First-principles data

a-InGaZnO$_{4}$, O atom (bonded to 1 In and 2 Ga; 3.64 Å from the defect) at an O vacancy (charge +2; the missing O was bonded to 1 In, 2 Ga and 1 Zn; nearest metals Ga at 2.3 Å, In at 2.4 Å, Ga at 2.5 Å, Ga at 2.8 Å and Zn at 2.9 Å) | DFT (r2SCAN) (remark: not checked against measurements; a learned potential made the glass; without the cell's charged background, about 0.2 eV higher per unit of positive charge; with the core hole its sign may differ) | initial-state oxygen 1s core-electron binding energy minus its mean value in the film without defects: 0.22 eV | O 1s binding energy shift in the initial-state approximation, relative to the same atom without the defect: 0.05 eV